trigonal Mo$_{6}$BGe$_{2}$ (space group P-31m) by PET-MAD-S 1.6 (machine-learned potential) (remark: doubtful: the cell and its end members may not have kept one structure) -> mixing enthalpy with respect to P-31m Mo$_{2}$Ge and P-31m Mo$_{2}$B 22.53 meV atom⁻¹